Computed values

SnSi3Ge4 in P-43m by HSE06 → calculated band gap 0.74 eV
MoVN2 in P6_3/mmc, neutral molybdenum vacancy (Vac_Mo), relative to the pure elements, supercell of 32 atoms by r2SCAN (remark: doubtful: it includes the strain energy of another functional's geometry) → ΔEf 1.70 eV
MoHfN2 in P-6m2, (11-20) slab, 4.4 Å thick layer by revPBE → electronic density of states near the Fermi level (within about 0.2 eV) 0.670 states/eV per atom
Ga2Al2Se3S in P3m1, Cl substituting for S (site 1 of 2), 25% Cl by PBE+D3(BJ) → lattice parameter along the a axis 3.700 angstrom, lattice constant c 31.88 angstrom, average distance from the dopant site to its 3 nearest neighbors 2.668 angstrom, change in average atomic volume -0.308 %
In2PSb in P3m1 by PET-OMAD-S (machine-learned potential) → atomic volume 29.8 Å^3/atom
BeGePAs in R3m by MACE-MPA-0 (machine-learned potential) → incompressibility 85 GPa
Al3Ga3P4Sb2 in Pmm2, arsenic substitutional on antimony (AsSb) (next to 4 Ga), 1 in every 4 substituted by PBEsol → substitution energy E_sub -0.50 eV
BiNaO2 in C2/c, (001) slab, 7.2 Å thick layer by revPBE → ionization potential (IP) 3.96 eV
tetragonal PbTiO3 in P4mm, neutral H interstitial, 30-atom cell by optB86b-vdW (remark: doubtful) → net spin magnetisation per cell 0.332 Bohr magnetons, highest spin moment of any atom 0.079 Bohr magnetons
TiGeO4 in Cmmm, neutral oxygen vacancy (VO) (next to 2 Ge and 1 Ti), supercell size: 24 atoms by PBEsol → average displacement of first-nearest-neighbor atoms away from the defect site 0.013 angstrom, maximum atomic displacement in the host lattice 0.136 angstrom
HfTiTa2Si8 in Pm by PBE → electronic density of states near the Fermi level (within about 0.4 eV) 0.418 states/eV per atom
zinc orthosilicate phase II, neutral copper at an interstitial site (Cu_i), supercell size: 28 atoms by PBE → maximum atomic displacement in the host lattice 1.209 angstrom